DFT results

MACE-MPA-0 (machine-learned potential) predicts that Y2In3Al3 in Pmmm has a lowest optical phonon at the zone centre (negative if imaginary) of 68.98 cm⁻¹.